Relaxed structures from a DFT study of Cd on Si's site at the 30° Shockley partial in Si (Fd-3m)

They can include metastable forms and reference structures, such as a clean host or a free molecule. Learned potentials proposed many of the starting structures, and made any amorphous part.

The defect in the dipole's cell (CdSi575, charge -2), relaxed in r2SCAN:
576
Lattice="20.5541 -18.8822 0.9265 19.5229 18.8822 -0.7957 0 0 15.3992" pbc="T T T"
Si 11.992 9.033 -0.317
Si 27.567 9.824 -0.266
Si 25.387 6.666 -0.173
Si 25.363 9.016 -0.182
Si 14.235 9.808 -0.199
Si 14.261 12.174 -0.181
Si 16.552 3.532 -0.083
Si 23.232 3.526 -0.068
Si 16.501 5.888 -0.15
Si 23.176 5.879 -0.121
Si 18.727 6.667 -0.121
Si 18.707 9.024 -0.138
Si 20.931 9.806 -0.133
Si 20.939 12.163 -0.106
Si 23.159 12.949 -0.132
Si 16.502 12.957 -0.116
Si 16.562 15.318 -0.051
Si 23.195 15.305 -0.067
Si 21.022 2.739 -0.042
Si 18.807 16.106 -0.015
Si 12.38 -0.411 0.14
Si 18.916 -0.398 0.083
Si 14.551 0.389 0.068
Si 21.121 0.385 0.064
Si 12.421 -2.779 0.265
Si 25.749 -2.75 0.258
Si 28.082 -6.665 0.406
Si 10.287 -6.037 0.434
Si 10.284 -3.728 0.435
Si 30.313 -3.456 0.445
Si 30.319 -5.84 0.512
Si 8.046 -6.727 0.554
Si 5.878 -2.771 0.669
Si 32.588 -2.718 0.815
Si 5.957 -0.39 0.846
Si 3.794 0.41 0.936
Si 39.576 -0.41 1.069
Si 37.392 0.395 1.114
Si 32.808 -0.37 1.237
Si 4.065 2.765 1.16
Si 6.333 3.531 1.243
Si 6.377 5.895 1.319
Si 33.112 3.597 1.419
Si 33.127 5.939 1.472
Si 8.626 6.649 1.52
Si 30.895 2.884 1.648
Si 28.687 6.749 1.627
Si 28.678 9.078 1.645
Si 10.876 9.841 1.583
Si 9.189 -0.624 1.714
Si 10.951 2.695 1.681
Si 13.137 5.881 1.682
Si 26.502 5.897 1.748
Si 15.359 9.027 1.738
Si 13.175 3.518 1.763
Si 26.55 3.541 1.795
Si 19.844 5.88 1.813
Si 15.37 6.666 1.761
Si 22.061 6.662 1.803
Si 22.038 9.016 1.789
Si 17.591 9.809 1.784
Si 24.254 9.798 1.752
Si 24.254 12.148 1.776
Si 17.608 12.169 1.81
Si 19.839 12.953 1.829
Si 17.681 2.743 1.865
Si 24.348 2.744 1.864
Si 19.898 3.525 1.871
Si 19.894 15.31 1.899
Si 22.119 16.106 1.884
Si 15.595 -0.399 2.042
Si 22.249 -0.402 1.996
Si 28.811 -0.378 1.964
Si 11.248 0.369 2.037
Si 17.8 0.39 2.004
Si 24.444 0.387 1.968
Si 17.966 -16.117 2.089
Si 20.189 -15.319 2.075
Si 20.239 -12.962 2.148
Si 20.174 -3.537 2.116
Si 15.724 -2.753 2.129
Si 22.389 -2.755 2.124
Si 15.816 -12.163 2.199
Si 22.468 -12.178 2.167
Si 15.817 -9.813 2.228
Si 22.485 -9.819 2.197
Si 18.033 -9.029 2.191
Si 24.717 -9.039 2.246
Si 18.011 -6.676 2.18
Si 24.707 -6.677 2.225
Si 13.568 -5.904 2.243
Si 20.227 -5.892 2.171
Si 13.526 -3.552 2.192
Si 26.899 -3.525 2.224
Si 30.88 0.618 2.245
Si 11.385 -9.063 2.349
Si 26.938 -5.889 2.304
Si 9.17 -2.883 2.327
Si 29.125 -2.705 2.308
Si 29.2 -9.851 2.405
Si 11.373 -6.726 2.372
Si 31.449 -6.66 2.467
Si 6.941 -5.953 2.498
Si 6.961 -3.615 2.544
Si 33.699 -5.902 2.657
Si 33.741 -3.535 2.723
Si 7.263 0.367 2.694
Si 36.014 -2.773 2.808
Si 2.737 -0.408 2.858
Si 0.552 0.397 2.906
Si 36.295 -0.416 3.019
Si 34.123 0.38 3.085
Si 7.479 2.708 3.15
Si 34.195 2.761 3.297
Si 32.025 6.71 3.42
Si 9.749 3.435 3.537
Si 29.794 3.717 3.55
Si 9.754 5.826 3.479
Si 29.781 6.028 3.548
Si 11.993 9.03 3.536
Si 11.989 6.65 3.581
Si 14.233 9.814 3.649
Si 27.573 9.83 3.592
Si 14.319 2.737 3.731
Si 27.653 2.768 3.726
Si 16.497 5.881 3.702
Si 23.179 5.883 3.729
Si 18.723 6.665 3.73
Si 25.39 6.674 3.679
Si 18.707 9.023 3.712
Si 25.365 9.025 3.669
Si 20.932 9.806 3.717
Si 14.253 12.183 3.67
Si 20.946 12.164 3.743
Si 16.496 12.955 3.737
Si 23.169 12.95 3.718
Si 21.025 2.742 3.808
Si 16.546 3.524 3.77
Si 23.233 3.529 3.784
Si 16.55 15.314 3.81
Si 23.22 15.308 3.78
Si 18.792 16.106 3.835
Si 18.942 -0.397 3.926
Si 25.521 -0.396 3.928
Si 21.14 0.387 3.911
Si 27.7 0.398 3.87
Si 21.28 -16.116 3.992
Si 16.881 -15.319 4.038
Si 23.52 -15.32 4.02
Si 19.05 -2.751 4.03
Si 12.226 -0.428 4.048
Si 14.437 0.387 3.95
Si 16.913 -12.962 4.106
Si 23.576 -12.961 4.095
Si 19.133 -12.175 4.082
Si 19.142 -9.817 4.113
Si 21.366 -9.033 4.118
Si 21.348 -6.677 4.105
Si 16.898 -5.894 4.106
Si 23.573 -5.896 4.134
Si 16.844 -3.541 4.054
Si 23.523 -3.539 4.071
Si 12.415 -2.773 4.123
Si 25.744 -2.745 4.114
Si 25.818 -12.185 4.162
Si 12.505 -9.839 4.243
Si 25.844 -9.817 4.184
Si 14.709 -9.032 4.163
Si 14.689 -6.683 4.156
Si 28.084 -9.036 4.302
Si 28.092 -6.656 4.256
Si 10.242 -5.912 4.293
Si 10.224 -3.552 4.3
Si 30.342 -3.447 4.295
Si 8.039 -6.711 4.412
Si 30.332 -5.836 4.354
Si 5.921 -2.789 4.513
Si 6.145 -0.428 4.634
Si 32.633 -2.733 4.65
Si 3.942 0.392 4.741
Si 30.937 0.614 4.713
Si 39.511 -0.407 4.941
Si 32.999 -0.399 4.992
Si 37.321 0.393 4.996
Si 4.086 2.757 5.001
Si 6.348 3.522 5.076
Si 6.387 5.891 5.16
Si 33.135 3.605 5.251
Si 33.135 5.944 5.322
Si 30.93 2.867 5.382
Si 8.632 6.65 5.365
Si 10.876 9.847 5.432
Si 10.923 2.682 5.547
Si 13.127 5.87 5.537
Si 28.692 6.732 5.507
Si 28.681 9.067 5.504
Si 13.159 3.503 5.619
Si 26.498 5.897 5.6
Si 15.363 6.659 5.61
Si 15.356 9.021 5.584
Si 22.036 9.016 5.64
Si 17.59 9.806 5.634
Si 24.252 9.797 5.605
Si 24.248 12.146 5.633
Si 28.995 -0.349 5.723
Si 17.685 2.745 5.714
Si 24.346 2.745 5.718
Si 19.901 3.527 5.722
Si 26.546 3.543 5.654
Si 19.845 5.881 5.663
Si 22.062 6.663 5.654
Si 17.609 12.166 5.659
Si 19.841 12.952 5.675
Si 19.896 15.31 5.742
Si 22.125 16.108 5.722
Si 15.626 -0.401 5.85
Si 17.819 0.392 5.831
Si 24.433 0.389 5.844
Si 17.956 -16.119 5.948
Si 20.183 -15.32 5.93
Si 22.238 -0.402 5.859
Si 20.235 -12.961 6.001
Si 15.822 -12.159 6.047
Si 22.464 -12.172 6.019
Si 22.486 -9.813 6.047
Si 18.035 -9.027 6.043
Si 18.011 -6.674 6.034
Si 20.227 -5.891 6.023
Si 13.531 -3.557 6.042
Si 20.171 -3.537 5.967
Si 15.728 -2.755 5.971
Si 22.386 -2.754 5.975
Si 11.09 0.35 5.989
Si 15.819 -9.81 6.078
Si 24.72 -9.03 6.097
Si 24.716 -6.666 6.074
Si 13.572 -5.909 6.085
Si 26.92 -3.503 6.073
Si 11.385 -9.069 6.173
Si 11.376 -6.733 6.171
Si 26.95 -5.872 6.152
Si 29.16 -2.685 6.15
Si 29.202 -9.849 6.254
Si 31.445 -6.652 6.323
Si 9.144 -2.872 6.307
Si 6.931 -5.949 6.358
Si 6.942 -3.615 6.427
Si 33.695 -5.899 6.515
Si 33.734 -3.532 6.595
Si 2.794 -0.405 6.647
Si 36.001 -2.767 6.67
Si 0.605 0.398 6.706
Si 7.096 0.396 6.652
Si 36.194 -0.403 6.905
Si 9.145 -0.62 6.964
Si 33.995 0.408 6.988
Si 7.45 2.726 7.021
Si 34.163 2.773 7.16
Si 9.746 5.832 7.333
Si 32.025 6.712 7.271
Si 9.733 3.444 7.394
Si 29.855 3.563 7.387
Si 29.819 5.917 7.382
Si 11.984 6.654 7.431
Si 11.991 9.034 7.386
Si 27.564 9.832 7.435
Si 25.387 6.665 7.534
Si 25.363 9.016 7.519
Si 14.235 9.807 7.495
Si 14.259 12.171 7.515
Si 14.332 2.737 7.577
Si 27.669 2.761 7.569
Si 16.551 3.533 7.619
Si 23.234 3.527 7.639
Si 16.5 5.889 7.552
Si 23.175 5.88 7.58
Si 18.726 6.668 7.581
Si 18.706 9.025 7.564
Si 20.93 9.807 7.569
Si 20.937 12.164 7.597
Si 16.5 12.955 7.584
Si 23.157 12.95 7.57
Si 23.193 15.307 7.635
Si 25.626 -0.388 7.737
Si 27.844 0.41 7.666
Si 21.023 2.739 7.659
Si 16.556 15.316 7.661
Si 18.802 16.107 7.68
Si 21.29 -16.116 7.836
Si 12.379 -0.411 7.842
Si 18.911 -0.398 7.784
Si 14.549 0.39 7.771
Si 21.115 0.384 7.767
Si 16.862 -15.322 7.893
Si 23.529 -15.322 7.859
Si 23.582 -12.962 7.938
Si 19.128 -12.176 7.934
Si 16.839 -3.538 7.905
Si 23.531 -3.531 7.915
Si 19.046 -2.752 7.881
Si 16.907 -12.964 7.959
Si 25.824 -12.19 8.005
Si 19.144 -9.818 7.963
Si 25.846 -9.821 8.031
Si 14.704 -9.035 8.014
Si 21.367 -9.032 7.969
Si 14.68 -6.685 8.008
Si 21.354 -6.674 7.953
Si 16.89 -5.892 7.957
Si 23.58 -5.89 7.983
Si 12.421 -2.778 7.967
Si 25.755 -2.739 7.959
Si 12.491 -9.824 8.093
Si 28.089 -6.653 8.108
Si 10.287 -6.036 8.135
Si 10.284 -3.727 8.136
Si 28.084 -9.035 8.15
Si 30.325 -5.826 8.21
Si 30.333 -3.435 8.16
Si 8.044 -6.721 8.255
Si 5.876 -2.769 8.373
Si 32.611 -2.721 8.52
Si 5.954 -0.388 8.549
Si 3.789 0.41 8.638
Si 39.58 -0.408 8.749
Si 37.4 0.395 8.793
Si 32.858 -0.377 8.894
Si 4.063 2.765 8.861
Si 6.332 3.531 8.942
Si 6.376 5.896 9.019
Si 33.109 3.594 9.128
Si 33.13 5.934 9.175
Si 8.625 6.651 9.219
Si 30.905 2.85 9.339
Si 28.699 6.727 9.31
Si 28.683 9.06 9.329
Si 10.873 9.849 9.283
Si 9.187 -0.624 9.419
Si 10.95 2.696 9.382
Si 13.136 5.882 9.383
Si 26.512 5.885 9.445
Si 15.356 9.032 9.439
Si 13.174 3.519 9.464
Si 26.57 3.528 9.514
Si 19.845 5.88 9.514
Si 15.367 6.67 9.461
Si 22.063 6.662 9.505
Si 22.038 9.016 9.49
Si 17.589 9.812 9.485
Si 24.255 9.798 9.453
Si 24.253 12.147 9.476
Si 17.603 12.171 9.514
Si 19.833 12.955 9.53
Si 17.682 2.744 9.566
Si 24.363 2.741 9.561
Si 19.9 3.525 9.572
Si 19.884 15.313 9.601
Si 22.111 16.108 9.584
Si 15.597 -0.4 9.743
Si 22.274 -0.4 9.681
Si 28.871 -0.363 9.657
Si 11.246 0.369 9.739
Si 17.801 0.391 9.707
Si 24.478 0.385 9.653
Si 17.962 -16.117 9.793
Si 20.186 -15.32 9.775
Si 20.239 -12.962 9.848
Si 20.179 -3.535 9.814
Si 15.724 -2.754 9.829
Si 22.395 -2.753 9.821
Si 30.957 0.588 9.826
Si 15.816 -12.163 9.9
Si 22.468 -12.177 9.865
Si 15.819 -9.813 9.927
Si 22.486 -9.817 9.896
Si 18.033 -9.028 9.891
Si 24.718 -9.036 9.944
Si 18.013 -6.675 9.878
Si 24.711 -6.673 9.923
Si 13.569 -5.906 9.942
Si 20.23 -5.89 9.869
Si 13.527 -3.553 9.892
Si 26.907 -3.513 9.92
Si 11.386 -9.068 10.048
Si 26.941 -5.879 10.004
Si 9.17 -2.884 10.028
Si 29.127 -2.689 10.013
Si 29.199 -9.849 10.104
Si 11.374 -6.73 10.07
Si 31.444 -6.649 10.173
Si 6.941 -5.954 10.2
Si 6.96 -3.616 10.246
Si 33.7 -5.911 10.353
Si 33.746 -3.554 10.431
Si 7.259 0.367 10.397
Si 36.007 -2.76 10.516
Si 2.72 -0.405 10.558
Si 0.53 0.397 10.607
Si 36.316 -0.406 10.697
Si 34.154 0.375 10.76
Si 7.478 2.708 10.851
Si 34.174 2.753 11.015
Si 32.024 6.705 11.123
Si 9.748 3.436 11.237
Si 9.752 5.828 11.178
Si 29.783 6.002 11.231
Si 11.991 9.035 11.235
Si 29.821 3.694 11.264
Si 11.988 6.654 11.28
Si 27.581 9.812 11.285
Si 14.319 2.737 11.43
Si 27.684 2.74 11.436
Si 16.496 5.884 11.402
Si 23.187 5.879 11.427
Si 18.722 6.666 11.43
Si 25.399 6.669 11.376
Si 18.706 9.023 11.412
Si 25.369 9.019 11.366
Si 14.23 9.819 11.351
Si 20.931 9.807 11.417
Si 14.246 12.188 11.377
Si 20.943 12.165 11.443
Si 16.49 12.961 11.44
Si 23.167 12.951 11.417
Si 21.032 2.741 11.505
Si 16.545 3.526 11.469
Si 23.243 3.524 11.482
Si 16.54 15.322 11.516
Si 23.215 15.309 11.479
Si 18.782 16.109 11.54
Si 18.957 -0.396 11.622
Si 25.557 -0.394 11.612
Si 21.161 0.387 11.603
Si 27.752 0.368 11.601
Si 21.273 -16.116 11.692
Si 16.86 -15.322 11.741
Si 23.515 -15.322 11.719
Si 19.056 -2.75 11.728
Si 12.227 -0.429 11.747
Si 14.439 0.387 11.65
Si 16.913 -12.963 11.807
Si 23.573 -12.963 11.794
Si 19.131 -12.175 11.781
Si 19.143 -9.817 11.812
Si 21.365 -9.034 11.817
Si 21.349 -6.677 11.802
Si 16.901 -5.892 11.805
Si 23.573 -5.898 11.832
Si 16.849 -3.54 11.753
Si 23.531 -3.539 11.767
Si 12.415 -2.775 11.823
Si 25.75 -2.747 11.815
Si 25.815 -12.187 11.86
Si 12.506 -9.845 11.941
Si 25.841 -9.82 11.883
Si 14.71 -9.032 11.862
Si 14.691 -6.683 11.854
Si 28.081 -9.035 12
Si 28.09 -6.657 11.957
Si 10.244 -5.917 11.992
Si 10.225 -3.556 11.999
Si 30.332 -3.422 12.003
Si 8.043 -6.725 12.107
Si 30.322 -5.816 12.058
Si 5.918 -2.79 12.213
Si 6.135 -0.428 12.335
Si 32.646 -2.753 12.353
Si 3.929 0.392 12.442
Cd 30.972 0.535 12.48
Si 33.217 -0.52 12.67
Si 39.487 -0.404 12.651
Si 37.291 0.39 12.71
Si 4.083 2.757 12.7
Si 6.345 3.521 12.776
Si 6.384 5.89 12.86
Si 33.113 3.641 12.96
Si 33.16 5.962 13.021
Si 30.926 2.945 13.143
Si 8.63 6.649 13.064
Si 10.872 9.85 13.131
Si 10.923 2.682 13.246
Si 13.127 5.871 13.235
Si 28.702 6.715 13.201
Si 28.686 9.051 13.202
Si 13.159 3.503 13.317
Si 26.555 3.536 13.344
Si 26.505 5.89 13.298
Si 15.362 6.662 13.31
Si 22.065 6.661 13.349
Si 15.355 9.025 13.285
Si 22.038 9.014 13.337
Si 17.589 9.807 13.333
Si 24.254 9.795 13.301
Si 24.249 12.144 13.329
Si 17.687 2.744 13.411
Si 24.354 2.741 13.416
Si 19.904 3.526 13.418
Si 19.847 5.88 13.36
Si 17.608 12.167 13.357
Si 19.839 12.953 13.375
Si 19.894 15.312 13.441
Si 22.123 16.108 13.423
Si 15.632 -0.401 13.547
Si 28.912 -0.419 13.531
Si 17.828 0.391 13.526
Si 24.454 0.385 13.534
Si 17.944 -16.122 13.647
Si 20.172 -15.324 13.63
Si 22.256 -0.399 13.557
Si 20.228 -12.968 13.7
Si 22.456 -12.182 13.718
Si 15.835 -12.136 13.745
Si 22.476 -9.826 13.746
Si 18.043 -9.016 13.742
Si 18.018 -6.666 13.733
Si 20.233 -5.886 13.722
Si 13.533 -3.558 13.74
Si 20.179 -3.533 13.666
Si 15.73 -2.755 13.67
Si 22.395 -2.752 13.673
Si 11.091 0.35 13.687
Si 15.832 -9.794 13.778
Si 24.706 -9.05 13.796
Si 24.696 -6.693 13.772
Si 13.574 -5.91 13.784
Si 26.895 -3.556 13.775
Si 11.387 -9.073 13.871
Si 11.378 -6.736 13.871
Si 26.921 -5.91 13.851
Si 29.099 -2.729 13.862
Si 29.2 -9.85 13.952
Si 31.439 -6.65 14.018
Si 9.144 -2.874 14.005
Si 6.935 -5.957 14.054
Si 6.943 -3.621 14.124
Si 33.687 -5.898 14.229
Si 33.729 -3.531 14.296
Si 7.096 0.396 14.348
Si 35.986 -2.756 14.375
Si 2.782 -0.404 14.352
Si 0.589 0.397 14.414
Si 36.168 -0.398 14.644
Si 9.145 -0.621 14.659
Si 33.961 0.403 14.698
Si 7.449 2.726 14.72
Si 34.151 2.772 14.844
Si 9.746 5.833 15.032
Si 32.025 6.715 14.966
Si 9.733 3.444 15.093
Si 29.835 3.602 15.098
Si 29.81 5.94 15.115
Si 11.985 6.653 15.13
Si 14.332 2.737 15.275
Si 27.663 2.757 15.269
Si 27.779 0.4 15.38
Si 21.286 -16.116 15.534
Si 25.588 -0.396 15.472
Si 16.853 -15.325 15.593
Si 23.526 -15.324 15.559
Si 23.578 -12.965 15.637
Si 19.126 -12.178 15.635
Si 16.84 -3.537 15.605
Si 23.527 -3.539 15.619
Si 19.049 -2.751 15.58
Si 16.905 -12.965 15.657
Si 25.821 -12.194 15.705
Si 19.142 -9.819 15.663
Si 25.841 -9.827 15.731
Si 14.705 -9.032 15.713
Si 21.365 -9.035 15.669
Si 14.681 -6.683 15.708
Si 21.35 -6.677 15.654
Si 16.891 -5.891 15.657
Si 23.575 -5.898 15.682
Si 12.492 -9.823 15.794
Si 28.08 -9.043 15.851
